Calculated properties

* Cu2CrO5 (space group I41/a, No. 88): DFT (r2SCAN) density 4.64 g/cm³, cohesive energy 4.40 eV/atom